DFT results

| compound | space group | case | experiment | theory | remark | result |
|---|---|---|---|---|---|---|
| Tl₃AlGa₂Se₅Te | Cm | - | - | r2SCAN+D4 | - | ΔE_mix vs. Cm Tl₃Ga₃Se₅Te and Cm Tl₃Al₃Se₅Te -3.312 meV per atom |
| hexagonal chromium disilicide | - | - | a = 4.428, c = 6.369 Å (hexagonal CrSi2 type, 300 K) | r2SCAN | - | cell length a 4.367 Å; cell length c 6.315 Å |
| Ag (silver) | - | (111) slab, about 7 Å thick, with Fe for the outermost Ag | - | PBE | - | magnetic moment per atom 2.11 Bohr magnetons per atom |
| CoNiSi₄ | C2/m | - | - | r2SCAN | doubtful: it includes the strain energy of another functional's geometry | E_f -0.43 eV/atom |
| ferroelectric lithium niobate | R3c | neutral Li_Nb, 40-atom cell, from the pure elements | - | PBEsol | doubtful: it includes the strain energy of another functional's geometry | E_f 12.41 eV |
| RhCuAl₆ | P4/mmm | Fe_Al (next to 9 Al and 4 Rh), 1 in 24 | - | PBEsol | doubtful | density of states N(E) averaged over approximately E_F ± 0.4 eV 0.446 states/eV per atom |
| TiPdGe | P6̄2m | (101̄0) surface plane, 18.9 Å film | - | r2SCAN | - | ⟨d_NN⟩ 2.551 Å; distance between the top and bottom atomic planes of the slab 17.56 Å; min. internuclear distance 2.441 Å |
| MnZnF₂Cl₂ | Cmmm | - | - | PET-OMat-S (machine-learned potential) | - | lowest Γ-point phonon frequency excluding acoustic modes (imaginary reported as negative) 74.40 cm-1 |
| BPS4 | I222 | Ge substituting for P, under +2.4% of biaxial strain in the (001) plane, 25% Ge | - | rev-vdW-DF2 | doubtful | cell length c 8.487 Å |
| SnGeS3Se | P1 | - | - | PBE0@PBE | - | computed energy band gap 3.63 eV |
| NbWSi4 | C2/m | (100) surface, 16.1 Å film | - | PBE | - | vacuum work function 4.29 eV |
| ScTiN₂ | R3̄m | - | - | PBEsol | - | density of states N(E) averaged over approximately E_F ± 0.4 eV 0.297 states/eV per atom |
| Pt₂AgZn | Pmmm | under +1% of biaxial strain in the (100) plane ({100} on the underlying tetragonal axes) | - | PBEsol | - | cell length a 2.795 Å; unit cell dimension b 3.705 Å; cell length c 5.815 Å |
| MnNiSe2 | R3m | sheet, 4 layers | - | rev-vdW-DF2 | doubtful | vacuum work function 4.67 eV |
| SnGeSi₄ | Cm | (010) surface plane, 6.0 Å film, hydrogen-capped | - | HSE06 | - | valence band maximum below the vacuum level 5.23 eV |
| wurtzite zinc sulfide | P6₃mc | (101̄0) surface plane, 6.5 Å film | - | LDA | - | surface energy γ 0.58 J/m^2 |